Calculated properties

| Crystal | Space group | Case | Functional | Remark | Result |
|---|---|---|---|---|---|
| Ta₃B₂ | P4/mbm, #127 | Au atom occupying a Ta lattice site (12-fold site), 1 in 18 | GAM | - | density of states within about 0.4 eV of the Fermi level 0.290 states/eV per atom |
| ZnSbN | Cm, #8 | Cd atom occupying a Zn lattice site (site 2 of 2), 1 in 10 | HSE06+D3(BJ) | doubtful: the average over energy may be far from the value at the Fermi level itself, and can even change the other way | density of states within about 0.4 eV of the Fermi level 0.160 states/eV per atom |
| Tl₅BiSe₄ | C2/m, #12 | - | PET-OMat-S (machine-learned potential) | - | bulk modulus 12 GPa |
| TaMnGe | P-62m | - | DFT (PBEsol) | - | lattice constant a 6.413 Å; lattice constant c 3.530 Å; density 12.22 g/cm³; mean distance to the nearest neighbour 2.474 Å; shortest distance between two atoms 2.371 Å |
| ScTiCu₄Al₂(1 1 0) slab | I4₁/amd, #141 | 6.4 Å film | HSE06 hybrid DFT | - | density of states within about 0.2 eV of the Fermi level 0.372 states/eV per atom |
| Sc₃Sb₂Te(0 1 0) slab | C2/m, #12 | 12.3 Å film | r²SCAN+SOC | - | surface energy 1.22 J/m² |
| In₂Al₅P₃As₄ | R3m, #160 | Sb atom occupying an As lattice site (site 3 of 4), 1 in 12 | r²SCAN+SOC | doubtful: it includes the strain energy of another functional's geometry | substitution energy 0.80 eV |
| SnGeS2Se2 | P21/m | sheet, 4 layers | rVV10 | doubtful: the cell may not be fully relaxed | electron affinity 5.74 eV |
| ordered Hf₀.₆Zr₀.₄S₁.₂Se₀.₈ | Cm, #8 | - | r²SCAN+D3(BJ) | - | lattice constant a 31.93 Å; lattice constant b 3.687 Å; lattice constant c 6.039 Å; density 5.728 g/cm³; mean distance to the nearest neighbour 2.570 Å; β of the conventional cell 90.61 ° |
| Zr₃Ti₃Sn₂Si | P-62m, #189 | - | vdW-DF3-opt1 | - | density of states within about 0.4 eV of the Fermi level 0.658 states/eV per atom |
| ordered BeSe₀.₅Te₀.₅ | P-4m2, #115 | neutral Be self-interstitial, 32-atom cell, from the pure elements | MACE-MPA-0 (machine-learned potential) | - | formation energy 2.61 eV |
| In4Ga4P3As5 | P3m1 | Si substituting for Ga (site 3 of 4), 1 in 12 | DFT (PBEsol) | doubtful | substitution energy 1.15 eV |